B3SbN2As2 (P3m1) by GFN1-xTB (tight binding) -> density of states within about 0.2 eV of the Fermi level 0.178 states/eV per atom, shear modulus (Hill average) 35.95 GPa, Young's modulus (Hill average) 98.94 GPa, elastic constant C11 254.1 GPa, elastic constant C12 145.1 GPa, elastic constant C13 50.18 GPa
BiSbS₃ (#5), +3.6% biaxial strain in the (100) plane, other dimensions held by DFT-PBE -> calculated band gap 1.22 eV